Within optB88-vdW, tetragonal La3Pt2N3P2 (space group I4/mmm, #139) (using the La3Ni2N3P2 cell parameters) is found to have a density of states within about 0.2 eV of the Fermi level of 0.348 states/eV per atom.